Calculated properties

compound & space group & functional & result \\
\hline
hexagonal Ti5P3O & P6_3/mcm, No. 193 & r2SCAN & interband ε2 (0.5 eV) 71; interband ε2 (0.75 eV) 53; interband ε2 (1 eV) 49; interband ε2 (1.25 eV) 42; interband ε2 (1.5 eV) 34; interband ε2 (2 eV) 18 \\
C35H24N2O14Rh2 & P-1 & r2SCAN+rVV10 & elastic constant (C45) -0.5 GPa; elastic constant (C46) -0.8 GPa; elastic constant (C56) 0.0 GPa \\